Simulation summary

- FeNi2C (space group Cc): PET-OMat-S (machine-learned potential) formation energy from the elements 0.07 eV atom⁻¹
- Al₄Li₉ (space group P-1): PBE+D3(BJ) (remark: doubtful: it includes the strain energy of another functional's geometry) formation energy from the elements -0.17 eV atom⁻¹
- Co₉MoTa₂ (space group R-3m): DFT-PBEsol formation energy from the elements -0.22 eV atom⁻¹
- BiSbSeTe₂, isolated sheet: DFT-r2SCAN formation energy from the elements -0.21 eV atom⁻¹
- InGaS2 (space group R3m), sheet, 1 layer: PBE+D3(BJ) formation energy from the elements -0.59 eV atom⁻¹
- Al₂As₄GaIn₃P₂ (space group C2): DFT-PBE formation energy from the elements -0.33 eV atom⁻¹
- BaHf₂O₆Sr (space group I-42m): DFT-PBEsol formation energy from the elements -3.49 eV atom⁻¹
- GeSb₂SeTe₃ (space group R3m): r2SCAN+rVV10 (remark: doubtful: it includes the strain energy of another functional's geometry) formation energy from the elements -0.11 eV atom⁻¹